| Formula | Space group | Case | Functional | Result |
|---|---|---|---|---|
| Mo2SeTe3 | P3m1 | Fe_Mo (next to 6 Te), doped at 1 in 8, biaxially strained by -2.25% in the (0001) plane | rev-vdW-DF2 | a 3.362 Å; c-axis length 14.02 Å; average distance from the dopant site to its 6 nearest neighbors 2.640 Å; volume change per atom -0.177 % |
| B2 rhodium aluminide | - | Cu_Rh, substitution level 1/16 | GGA-PBE | a 3.001 Å; average distance from the dopant site to its 8 nearest neighbors 2.593 Å; volume change per atom 0.027 % |
| cristobalite-type boron phosphate | I-4 | Ge_P, substitution level 1/5 | GGA-PBE | a 4.477 Å; c-axis length 6.823 Å; average distance from the dopant site to its 4 nearest neighbors 1.760 Å; volume change per atom 3.393 % |
| Bi2Sb2S3Te3 | - | two-dimensional crystal | GGA-PBEsol | a 4.101 Å; lattice parameter b 7.121 Å; geometric thickness (center to center of the outermost atoms) 7.268 Å |
| YSc2GaN4 | Pmm2 | - | GGA-PBEsol | a 3.213 Å; lattice parameter b 4.539 Å; c-axis length 6.407 Å; ρ_calc 5.412 g/cm^3; average nearest-neighbour interatomic distance 2.194 Å; avg. distance from Ga to its 6 NNs 2.272 Å |
| zincblende gallium antimonide | F-43m | Ge_Sb, dopant: Ge, 6.25% | GGA-PBEsol | a 6.079 Å; average distance from the dopant site to its 4 nearest neighbors 2.451 Å; volume change per atom -1.596 % |
| SnSi4C5 | Imm2 | - | GGA-PBE | a 3.184 Å; lattice parameter b 16.00 Å; c-axis length 4.514 Å |
| AuBe5-type ZrNi5 | F-43m | Y_Zr, substitution level 1/4 | GGA-PBE | a 6.741 Å; average distance from the dopant site to its 16 nearest neighbors 2.875 Å; volume change per atom 1.688 % |
| Pb6S5Se | P2/m | - | r²SCAN | a 7.357 Å; lattice parameter b 4.248 Å; c-axis length 10.41 Å |
| Pd2GeSi | Pmn21 | - | GGA-PBEsol | a 3.459 Å; lattice parameter b 5.703 Å; c-axis length 6.158 Å; ρ_calc 8.573 g/cm^3; average nearest-neighbour interatomic distance 2.463 Å; shortest interatomic distance 2.424 Å |
| VTaC2 | P4/mmm | N_C (next to 4 Ta and 2 V), substitution level 1/16 | GGA-PBEsol | a 3.049 Å; c-axis length 4.305 Å; average distance from the dopant site to its 6 nearest neighbors 2.207 Å; volume change per atom -0.188 % |
| LAO (LaAlO3) | Imma | - | GGA-PBEsol | a 5.339 Å; lattice parameter b 7.538 Å; c-axis length 5.362 Å |
| MnFePdNi | Pmm2 | - | GGA-PBEsol | a 2.670 Å; lattice parameter b 3.544 Å; c-axis length 5.299 Å; ρ_calc 9.139 g/cm^3; average nearest-neighbour interatomic distance 2.534 Å; shortest interatomic distance 2.495 Å |
| rhombohedral indium(III) oxide | - | W_In, substitution level 1/12 | GGA-PBEsol | a 5.550 Å; average distance from the dopant site to its 6 nearest neighbors 1.975 Å; volume change per atom 2.231 % |
| Cd3Zn3SSe5 | P3m1 | - | GGA-PBEsol | a 4.092 Å; c-axis length 20.42 Å |
| cesium tin(IV) chloride (Cs2SnCl6) | I4/mmm | - | r²SCAN | a 7.413 Å; c-axis length 10.48 Å; ρ_calc 3.444 g/cm^3; average nearest-neighbour interatomic distance 2.733 Å; avg. distance from Cs to its 12 NNs 3.710 Å |
| TiTaCN | R3m | Nb_Ta, substitution level 1/7 | r²SCAN | a 3.081 Å; c-axis length 15.19 Å; average distance from the dopant site to its 6 nearest neighbors 2.219 Å; volume change per atom 0.053 % |
| WMoGeSi3 | P4mm | - | GGA-PBEsol | a 3.225 Å; c-axis length 7.917 Å; ρ_calc 8.809 g/cm^3; average nearest-neighbour interatomic distance 2.597 Å; avg. distance from Mo to its 10 NNs 2.638 Å |
| InGaS2 | R3m | Hg_In, substitution level 1/7 | PBE+D3(BJ) | a 3.743 Å; c-axis length 23.18 Å; average distance from the dopant site to its 4 nearest neighbors 2.581 Å; volume change per atom -1.115 % |
| CoNi4Si10 | Immm | - | GGA-PBE | a 3.837 Å; lattice parameter b 5.394 Å; c-axis length 19.19 Å |
| wurtzite cadmium selenide | - | P_Se, substitution level 1/18 | GGA-PBEsol | a 4.293 Å; c-axis length 7.024 Å; average distance from the dopant site to its 4 nearest neighbors 2.484 Å; volume change per atom -0.807 % |
| ZrHfO4 | Pmmn | - | r²SCAN | a 3.581 Å; lattice parameter b 3.582 Å; c-axis length 10.40 Å; ρ_calc 8.307 g/cm^3; average nearest-neighbour interatomic distance 2.064 Å; shortest interatomic distance 2.057 Å |
| ZrTi3O8 | P2/m | F_O (site 1 of 4), substitution level 1/16 | GGA-PBE | a 4.731 Å; lattice parameter b 3.062 Å; c-axis length 9.478 Å; average distance from the dopant site to its 3 nearest neighbors 2.203 Å; volume change per atom 1.557 % |
| SiSn | P-6m2 | Pb substituting for Sn, 12.5% Pb | r²SCAN | a 4.247 Å; c-axis length 7.018 Å; average distance from the dopant site to its 4 nearest neighbors 2.711 Å; volume change per atom 1.045 % |